r²SCAN predicts that trigonal Hf2 N4 Zr3 (space group P-3m1, #164) has an atomic volume of 13.2 Å³/atom.
r²SCAN gives Cs2Cd2OSe2 (space group P-1) an atomic volume of 29.9 Å³/atom.
PET-OMat-S (machine-learned potential) predicts that tetragonal B2 Mo2 Ta1 (space group P4/mbm, #127) has an atomic volume of 11.9 Å³/atom.
r²SCAN predicts that tetragonal Au4 Sn1 (space group I4/m, #87) has an atomic volume of 18.6 Å³/atom.